First-principles data

Compound	Space group	Theory	Result
Na2MnSiO4	Pc	r2SCAN	maximum longitudinal piezoelectric strain coefficient 13.2 pC/N; piezoelectric coefficient e$_{33}$ along the direction of its maximum 0.82 C m⁻²; largest thin-film transverse piezoelectric coefficient e31,f 0.88 C m⁻²; piezoelectric d coefficient for hydrostatic loading 1.3 pC/N; highest piezoelectric charge constant in shear 19.2 pC/N
Ba2AlV2F11	P32	r²SCAN+U	maximum longitudinal piezoelectric strain coefficient 20.5 pC/N; piezoelectric coefficient e$_{33}$ along the direction of its maximum 0.64 C m⁻²; largest thin-film transverse piezoelectric coefficient e31,f 0.56 C m⁻²; piezoelectric d coefficient for hydrostatic loading 9.1 pC/N; minimum principal piezoelectric strain coefficient for a field along the polar axis -5.7 pC/N; highest piezoelectric charge constant in shear 22.8 pC/N